trigonal In3Al3P5N in P3m1, trigonal; MS-B86bl; formation energy -0.35 eV per atom
NaAgGe2H6 in Pm; r2SCAN+D3(BJ) (remark: doubtful: it includes the strain energy of another functional's geometry); formation energy 0.09 eV per atom
tetragonal Ta3W5 in I-4m2, tetragonal; r2SCAN+SOC; formation energy -0.09 eV per atom
trigonal Si6GeSn5 in P3m1, trigonal; GGA-PBEsol; formation energy 0.14 eV per atom